Computed values

gaseous SiBrI3⁺, doublet, rearranged, cation of: bromotriiodosilane / ωB97X-D3(BJ) / zero-point energy 0.125 eV / lowest harmonic vibrational frequency 56 1/cm / highest normal-mode frequency (harmonic) 548 1/cm
gas-phase reaction SiH3Me → SiHMe + H2 / transition-state theory on ωB97M-V//PBE0-D3(BJ) (remark: not checked against measurements) / log10 of the high-pressure-limit unimolecular rate constant k∞ in s⁻¹ at 200 °C -14.1 / log10 of the high-pressure-limit unimolecular rate constant k∞ in s⁻¹ at 300 °C -9.2 / log10 of the high-pressure-limit unimolecular rate constant k∞ in s⁻¹ at 400 °C -5.7
CCHNHC* → CCHNC* + H* on Ni(111) / harmonic transition-state theory on r2SCAN+rVV10//rev-vdW-DF2 (remark: the same calculation in rev-vdW-DF2 missed its lab check on barriers) / 200 °C forward rate constant, log10(k/s⁻¹) 0.3 / 300 °C forward rate constant, log10(k/s⁻¹) 2.5 / 400 °C forward rate constant, log10(k/s⁻¹) 4.1 / lg(k_rev/s⁻¹) at 300 °C, site-normalised, unit coverages 1.7
Al(CH3)Br2 adsorbed on the Mo (111) facet / detailed balance with unit sticking on RPBE//rev-vdW-DF2 (remark: the same calculation in rev-vdW-DF2 missed its lab check on binding energies) / log10 of the desorption rate constant in s⁻¹ at 200 °C -8.8 / log10 of the desorption rate constant in s⁻¹ at 300 °C -4.2 / log10 of the desorption rate constant in s⁻¹ at 400 °C -1.0